DFT results

Task: estimate the r2SCAN-D4//ωB97X-D3(BJ) result for the vapor-phase reaction of Rh(CH2CHCH2)3 with SiH3N(CH3)2 to form Rh(CH2CHCH2)2(N(CH3)2) and SiH3CH2CHCH2 (remark: not checked against measurements).
Answer: 298 K reaction enthalpy 112.2 kJ/mol

Q: What does ωB97M-V//PBE0-D3(BJ) give for the gas-phase reaction Zr(OiPr)4 + HF → ZrF(OiPr)3 + iPrOH (remark: not checked against measurements)?
A: The ΔH_298K for the reaction is -48.2 kJ/mol, the ΔG_rxn at 298 K and 1 bar is -56 kJ/mol, the ΔG_rxn at 500 K and 1 bar is -65 kJ/mol and the ΔG_rxn at 700 K and 1 bar is -73 kJ/mol.

Q: What does r2SCAN-D4//ωB97X-D3(BJ) give for Ru(dmbd)(CO)2(g) + CH4(g) → RuH(dmbd)(CH3)(CO)2(g) (oxidative addition) (dmbd: 2,3-dimethylbutadiene) (remark: the same calculation in ωB97M-V missed its lab check on transition metals' reaction enthalpies; a species has a lower, rearranged form; the path may end in a higher isomer of the product)?
A: The 298 K reaction enthalpy is 30.9 kJ/mol.

Task: estimate the CCSD(T)//PBE0-D3(BJ) result for the gas-phase reaction WOF4 → WF4 + O (remark: not checked against measurements).
Answer: ΔH_298K of reaction 689.7 kJ/mol